compound; symmetry; case; theory; remark; result
Nb4N3; No. 139; osmium substituting for nitrogen (OsN), the lowest of the inequivalent sites, rich limits set by the pure elements or spontaneous vacancies, ignoring other compounds; DFT (r2SCAN); not checked against measurements; "dissolution energy of Os from bulk Os (Nb-rich) 5.78 eV; dissolution energy of Os from bulk Os (N-rich) 7.95 eV"
Ti2CN; I41/amd; Fe on Ti's site, an ordered alloy; optB86b-vdW on r2SCAN geometries; not checked against measurements; defect formation energy of dissolved Fe, chemical potentials fixed by bulk Fe and bulk Ti 4.12 eV
RuTi; No. 221; palladium substituting for titanium (PdTi); RPBE on r2SCAN geometries; "not checked against measurements; may not be converged with the cell's size"; defect formation energy of dissolved Pd, chemical potentials fixed by bulk Pd and bulk Ti 2.06 eV
HfB2; No. 191; beryllium substituting for hafnium (BeHf), rich limits set by the pure elements or spontaneous vacancies, ignoring other compounds; RPBE on r2SCAN geometries; "not checked against measurements; may not be converged with the cell's size"; "dissolution energy of Be from bulk Be (Hf-rich) 4.03 eV; dissolution energy of Be from bulk Be (B-rich) 1.10 eV"
Nb2N; No. 162; zinc substituting for nitrogen (ZnN), the lowest of the inequivalent sites; RPBE on r2SCAN geometries; not checked against measurements; solution energy of Zn relative to bulk Zn and N2 5.76 eV
NbSi2; No. 180; titanium substituting for silicon (TiSi), rich limits set by the pure elements or spontaneous vacancies, ignoring other compounds; PBEsol on r2SCAN geometries; not checked against measurements; "dissolution energy of Ti from bulk Ti (Nb-rich) 0.22 eV; dissolution energy of Ti from bulk Ti (Si-rich) 1.20 eV"
Mo3Al; No. 223; bismuth substituting for molybdenum (BiMo); RPBE on r2SCAN geometries; not checked against measurements; defect formation energy of dissolved Bi, chemical potentials fixed by bulk Bi and bulk Mo 3.99 eV
interstitial Fe in a-SiCN:H with 39 at.% H; -; charge +3, Fermi level at mid-gap, mean over cells' lowest sites; HSE06 on r2SCAN geometries; "not checked against measurements; the glass is a bond-switching model; charge or spin leaves the guest in some cells; an electronic state is unsure; the glass settled further in some cells; this method may prefer other sites"; solution energy (atomic Fe reference) 2.96 eV
single Rh impurity in phosphosilicate glass at 1 P : 8 Si; -; charge 0, mean over cells' lowest sites; HSE06 on r2SCAN geometries; "not checked against measurements; the glass is a bond-switching model"; solution energy (atomic Rh reference) -1.58 eV
V2N; No. 162; interstitial boron atom (B_i), most stable site, B taken from B2H6 with release of H2; RPBE on rescaled r2SCAN geometries; "not checked against measurements; the lowest interstitial has a host atom off its site, which may take a high barrier to reach; in the undisturbed crystal it would dissolve less, bind to vacancies more strongly and perhaps move faster"; "solution energy without ZPE correction 0.75 eV; solution energy including r2SCAN zero-point energy 0.46 eV"
interstitial Ni in amorphous GeO2; -; charge +1, Fermi level at mid-gap, mean over cells' lowest sites; r2SCAN+rVV10 on r2SCAN geometries; "not checked against measurements; a learned potential made the glass"; "formation energy in the Ni-rich limit (bulk Ni reference) 0.46 eV; solution energy (atomic Ni reference) -4.39 eV"
interstitial Ti atom in Si-rich hydrogenated amorphous silicon nitride (a-SiN:H) containing 13 at.% H; -; charge +2, Fermi level at mid-gap, mean over cells' lowest sites; r2SCAN+rVV10 on r2SCAN geometries; "not checked against measurements; the glass is a bond-switching model"; "formation energy in the Ti-rich limit (bulk Ti reference) 1.40 eV; solution energy (atomic Ti reference) -3.47 eV"
interstitial Ru in amorphous Ge2As3Se5; -; charge -1, Fermi level at mid-gap, mean over cells' lowest sites; PBEsol on r2SCAN geometries; "not checked against measurements; a learned potential made the glass; the guest binds to a flaw of the glass in some cells; the glass settled further in some cells; charge or spin leaves the guest in some cells"; "formation energy in the Ru-rich limit (bulk Ru reference) -0.02 eV; solution energy (atomic Ru reference) -7.79 eV"
amorphous SiOₓ with x = 1.75 (modelled as Si40O70); -; one He atom, at one cell's lowest site, centred 3.09 Å from the nearest atom of the undisturbed glass, closest contact He to O 3.10 Å; rev-vdW-DF2 on r2SCAN+rVV10 geometries; "not checked against measurements; the glass is a bond-switching model"; incorporation energy E_inc (free-gas reference, negative means bound) -0.05 eV
PtAl2; Fm-3m; Cr on Al's site, rich limits set by the pure elements or spontaneous vacancies, ignoring other compounds; DFT (r2SCAN); not checked against measurements; "dissolution energy of Cr from bulk Cr (Pt-rich) 0.07 eV; dissolution energy of Cr from bulk Cr (Al-rich) 1.52 eV"
an extra Ir atom in amorphous Y2Si2O7; -; charge 0, mean over cells' lowest sites; r2SCAN+rVV10 on r2SCAN geometries; "not checked against measurements; a learned potential made the glass; the glass settled further in some cells"; "formation energy in the Ir-rich limit (bulk Ir reference) 3.89 eV; solution energy (atomic Ir reference) -3.68 eV"
TiSi; No. 62; vanadium substituting for silicon; optB86b-vdW on r2SCAN geometries; not checked against measurements; defect formation energy of dissolved V, chemical potentials fixed by bulk V and bulk Si 2.52 eV
TaC; No. 225; potassium substituting for tantalum (KTa), rich limits set by the pure elements or spontaneous vacancies, ignoring other compounds; DFT (r2SCAN); not checked against measurements; "dissolution energy of K from bulk K (Ta-rich) 5.75 eV; dissolution energy of K from bulk K (C-rich) 5.12 eV"
Ti3SiC2; No. 194; bound O–vacancy pair, with the vacancy on the Ti site,, the lowest of the inequivalent Ti sites, O next to 3 Ti, one Si atom moved from its own site to a site of Ti, including the vacancy's formation, O taken from O2 gas, removed Ti referred to the pure element; RPBE on rescaled r2SCAN geometries; not checked against measurements; "solution energy without ZPE correction 1.19 eV; solution energy including r2SCAN zero-point energy 1.22 eV"
interstitial Sb in amorphous Ta75Si25; -; relaxed from the largest voids, mean over sites; RPBE on r2SCAN geometries; "not checked against measurements; a learned potential made the glass"; formation energy in the Sb-rich limit (bulk Sb reference) 2.04 eV
RhSi; Pnma; Hf on Si's site; DFT (r2SCAN); not checked against measurements; defect formation energy of dissolved Hf, chemical potentials fixed by bulk Hf and bulk Si 1.26 eV
Ni2Si; No. 62; bound Ar–vacancy pair, with the vacancy on the Si site,, Ar next to 10 Ni and 2 Si, including the vacancy's formation, Ar taken from Ar gas, removed Si referred to the pure element; DFT (r2SCAN); not checked against measurements; "solution energy without ZPE correction 8.28 eV; solution energy E_sol including zero-point energy 8.32 eV"
NbC; No. 225; interstitial silver atom (Ag_i); PBEsol on r2SCAN geometries; "not checked against measurements; the ideal crystal is unstable in this method; it pushes an atom of C off its site"; Ag defect formation energy (reference: elemental bulk Ag) 8.56 eV
IrSi; No. 62; bound P–vacancy pair, with the vacancy on the Ir site,, P next to 5 Ir, one Si atom moved from its own site to a site of Ir, including the vacancy's formation, P taken from PH3 with release of H2, removed Ir referred to the pure element; RPBE on rescaled r2SCAN geometries; not checked against measurements; "solution energy without ZPE correction 2.01 eV; solution energy including r2SCAN zero-point energy 1.85 eV"